Computed values

Q: What does HSE give for a Ge vacancy near the interface of HfO2/SiO2 on Si0.75Ge0.25(001) strained to Si (7.3 Å into the Si0.75Ge0.25 from interface 4, the lower (001) face of Si0.75Ge0.25 against SiO2, at a site bonded to 1 Ge + 3 Si) (remark: one site in one model; one charge is only metastable; a nearby site is lower; a lower state of another sort isn't counted; not converged with the cell's size; this method missed its lab check)?
A: The vertical trap level above EV of Si0.75Ge0.25, charge state +2 → +1 is -0.16 eV, the reorganization energy in the final charge state, q = +2 → +1 is 0.18 eV and the configuration-coordinate difference ΔQ between the +2 and +1 charge states is 2.5 amu^½ Å.

Q: What does binary-encounter-Bethe (BEB) theory on G0W0 levels//ωB97X-D3(BJ) give for gaseous LaH(iPr)2 (name: hydridodiisopropyllanthanum) (remark: not checked against measurements)?
A: The total cross section for ionization by electron impact at 50 eV is 25.7 Å², the total cross section for ionization by electron impact at 70 eV is 26.4 Å², the total cross section for ionization by electron impact at 100 eV is 25.0 Å², the total cross section for ionization by electron impact at 200 eV is 19.1 Å², the total cross section for ionization by electron impact at 500 eV is 10.9 Å² and the total cross section for ionization by electron impact at 1000 eV is 6.55 Å².

Q: What does ωB97M-V/C-PCM//B3LYP-D4 give for the aqueous cleavage of the Ga-O bond of Ga(OH)2(H2O)-OSn(OH)3 (a cluster model of an oxide of In, Ga, Zn or Sn, such as IGZO or ITO) by water (3 further explicit waters, in pure water, hydrolysis) (remark: this method missed its lab check; includes the metal's uptake of water; the metal may hold too few waters; forms with a further bridge, which can be much lower, were left out)?
A: The G(reactant complex) − G(separated reactants) at 25 °C is -81.6 kJ mol⁻¹, the ΔG(separated reactants → TS) at 25 °C for Ga–O rupture is -48.5 kJ mol⁻¹ and the Gibbs free energy of the product complex relative to the separated reactants at 25 °C is -56.8 kJ mol⁻¹.

Q: What does RPBE//rev-vdW-DF2 give for Co(Me-amd)2 adsorbed on Co/Si-terminated CoSi(100) precovered with 5.1 CH3 per nm² (1.56 nm² cell, Me-amd: N,N'-dimethylacetamidinate) (remark: the same calculation in rev-vdW-DF2 missed its lab check on clean surfaces)?
A: The E_ads (negative if bound) is 0.34 eV and the ΔE_ads relative to the clean surface (positive = weaker adsorption) is 2.76 eV.